Computed values

r2SCAN+D3(BJ) gives WV2S5Te (Cm) an avg. NN distance at the V site (6 neighbors) of 2.407 Å. r2SCAN+rVV10 gives ZrV2S2Se4 (C2/m) an avg. NN distance at the V site (6 neighbors) of 2.462 Å. r2SCAN+D3(BJ) predicts that W2VS3Se3 (Cm) has an avg. NN distance at the V site (6 neighbors) of 2.377 Å.